PET-MAD-S 1.6 (machine-learned potential) run on AsCuNb₆P [P6̄], (0001)-plane biaxial strain: +2.4% finished: energy relative to the unstrained structure = 17.33 meV atom⁻¹, direction-averaged in-plane stress σ_ip (positive for tension) = 6.714 GPa
optPBE-vdW run on Fe₅Ru₄Si₃ [Imm2] finished: electronic density of states near the Fermi level (within about 0.4 eV) = 0.752 states/eV per atom, spin polarisation in the vicinity of the Fermi level = 22.77 %, largest local magnetic moment (spin contribution) = 2.746 μB